Simulation summary

## silicon (001)-2x1 passivated with chlorine except at the sites involved, reaction SbH3(g) → SbH2* + H* (dissociative adsorption) at the two atoms of one dimer (bare Si and bare Si), slab area 2.36 nm² per cell
transition-state theory on RPBE//r²SCAN+rVV10 results
remark: r2SCAN+rVV10 missed its lab check on barriers
log10 of the rate of crossing the barrier in s⁻¹ (from the gas at 1 Torr, per free site, 1000 °C): 2.2
log10 of the rate constant of crossing the barrier in s⁻¹ (from the adsorbed state, 400 °C): 10.0
log10 of the rate constant of crossing the barrier in s⁻¹ (from the adsorbed state, 600 °C): 10.7
log10 of the rate constant of crossing the barrier in s⁻¹ (from the adsorbed state, 800 °C): 11.1
log10 of the rate constant of crossing the barrier in s⁻¹ (from the adsorbed state, 1000 °C): 11.4

## Si0.5Ge0.5(100)-(2×1), with one H on each dimer atom, etch step (*Ge)2(*SiH)GeH + NF2(g) → (*Ge)2(*SiH)Ge• + NHF2(g) (NF2• taking H), 1.22 nm² cell
transition-state theory on rev-vdW-DF2//r²SCAN+rVV10 results
remark: r2SCAN+rVV10 missed its lab check on barriers; one random arrangement of the alloy; semilocal DFT tends to lower or remove radicals' barriers
log10 of the rate of crossing the barrier in s⁻¹ (from the gas at 1 Torr, per free site, 25 °C): 2.4
log10 of the rate of crossing the barrier in s⁻¹ (from the gas at 1 Torr, per free site, 250 °C): 2.5
log10 of the rate of crossing the barrier in s⁻¹ (from the gas at 1 Torr, per free site, 600 °C): 2.7
log10 of the rate constant of crossing the barrier in s⁻¹ (from the adsorbed state, 25 °C): 11.0

## α-cristobalite SiO2(101) terminated by 4.9 non-geminal single silanol groups per nm², reaction O-Hf(C5H5)(NMe2)2* + NH2 → O-Hf(C5H5)(NMe2)(NMeCH2)* + NH3 (hydrogen abstraction by a radical; following O-H* + HfCp(NMe2)3 → O-Hf(C5H5)(NMe2)2* + HNMe2; the grafted Hf is bonded to one O of the surface), periodic surface cell, 1.63 nm²
transition-state theory on RPBE//r²SCAN+rVV10 results
remark: not checked against measurements; depends on whether the radical takes a hydrogen bond
log10 of the rate of crossing the barrier in s⁻¹ (from the gas at 1 Torr, per free site, 100 °C): 3.1
log10 of the rate of crossing the barrier in s⁻¹ (from the gas at 1 Torr, per free site, 200 °C): 3.1
log10 of the rate of crossing the barrier in s⁻¹ (from the gas at 1 Torr, per free site, 300 °C): 3.1
log10 of the rate of crossing the barrier in s⁻¹ (from the gas at 1 Torr, per free site, 400 °C): 3.2